* FeRh<sub>7</sub>Bi<sub>16</sub> in P1: r2SCAN+rVV10 formation energy -0.16 eV per atom
* Pd<sub>2</sub>C in Pmmn: r²SCAN formation energy 0.08 eV per atom
* LaMn2Ge2 in I4/mmm: r²SCAN G-modulus 56 GPa, E-modulus 137 GPa
* CeMnFeB<sub>6</sub> in Pmmm: r²SCAN B<sub>0</sub> 212 GPa
* Y<sub>4</sub>Co<sub>3</sub>MnO<sub>14</sub> in R-3m: r2SCANh formation energy -2.50 eV per atom
* ScIr<sub>3</sub>B<sub>2</sub> in P6/mmm: r²SCAN (remark: the magnetic order is undecided) largest local moment 0.25 μ_B, magnetization 0.00 T, magnitude of the spin polarisation of the Fermi-level density of states 0.00 %, energy of the lowest non-ferromagnetic order relative to the ferromagnetic state -1 meV per magnetic atom
* Mn3SiB in P-6m2: r²SCAN formation energy -0.02 eV per atom
* CoAl<sub>2</sub>Si in Cmcm: r²SCAN volume 14.2 Å^3/atom
* ZrSnS<sub>4</sub> in P2/c: r2SCAN+rVV10 magnetization M 0.00 μ_B/atom
* Cu<sub>3</sub>Si<sub>3</sub>B<sub>2</sub> in P-1: r²SCAN theoretical density 4.70 g/cm^3, E<sub>compound</sub> − E<sub>competing</sub> phases 124 meV/atom, energy of cohesion 4.69 eV per atom, DOS(E<sub>F</sub>) 0.18 per eV per atom
* Ga<sub>5</sub>Ge<sub>2</sub> in Aea2: r²SCAN formation energy 0.01 eV per atom
* Zr<sub>2</sub>MoN<sub>3</sub> in Cmcm: r²SCAN theoretical density 7.87 g/cm^3, E<sub>compound</sub> − E<sub>competing</sub> phases 97 meV/atom, DOS(E<sub>F</sub>) 0.32 per eV per atom
* GeV3OS4 in P-1: r2SCAN+rVV10 volume 16.8 Å^3/atom
* Mn<sub>3</sub>AlC in Pm-3m, double counting: fixed, bands: pbesol, kelvin: 600: PBEsol+DMFT at 600 K with a fixed double counting, paramagnetic band gap of the paramagnetic state from DMFT 0.0 eV, largest PM-state long-lived site magnetic moment along one axis calculated with DMFT 2.10 μ_B, maximum instantaneous local moment along a single axis (DMFT) 2.77 μ_B
* Nb2Ni3P4 in P-62m: r2SCAN+rVV10 volume 13.3 Å^3/atom
* GaTiSbO<sub>6</sub> in P2<sub>1</sub>/c: r2SCAN+rVV10 volume 10.6 Å^3/atom
* Ge2IrO6 in Pbcn: r²SCAN formation energy -1.42 eV per atom
* LiBe4N3 in P3m1: r²SCAN formation energy -1.10 eV per atom
* MgNpTiO<sub>6</sub> in P-31c: r²SCAN formation energy -3.08 eV per atom
* V<sub>2</sub>P in Pnnm, spin polarisation off: r²SCAN volume 12.8 Å^3/atom
* Sn(PO<sub>4</sub>)Cl in C2/c, (11-1) face: r²SCAN (remark: may be polar) surface energy σ 0.97 J/m²
* Hf<sub>2</sub>Mn<sub>3</sub>Al in P6<sub>3</sub>/mmc: GGA-PBEsol magnetization M 0.00 μ_B/atom
* Na2ZrI6 in P-31m: r2SCAN+rVV10 calculated direct gap E<sub>g</sub>^dir 2.03 eV
* Ac<sub>2</sub>FeAlO<sub>6</sub> in P4/nbm: r2SCAN+U largest local moment 3.90 μ_B, magnetization 0.00 T, energy of the lowest non-ferromagnetic order relative to the ferromagnetic state -240 meV per magnetic atom
* MgPd<sub>6</sub>Ga<sub>8</sub> in R-3: r²SCAN volume 16.3 Å^3/atom
* CdMoTe<sub>2</sub> in Cm: r2SCAN+rVV10 formation energy -0.36 eV per atom
* La<sub>2</sub>WO<sub>5</sub> in P4/m: r²SCAN calculated direct gap E<sub>g</sub>^dir 1.01 eV
* Mn<sub>2</sub>VS<sub>4</sub> in Pnma: r2SCAN+rVV10 calculated band gap 0.00 eV
* Ta<sub>3</sub>W in P4/nmm, (111) face: r²SCAN workfunction 4.41 eV
* Zr7C2 in P3: r²SCAN theoretical density 6.22 g/cm^3, E<sub>compound</sub> − E<sub>competing</sub> phases 101 meV/atom, energy of cohesion 6.51 eV per atom, DOS(E<sub>F</sub>) 0.92 per eV per atom
* VNiC in Pma2: r²SCAN (remark: the magnetic order is undecided) magnetization M 0.17 μ_B/atom
* SbI2Cl7 in P-1: optB86b-vdW calculated band gap 0.97 eV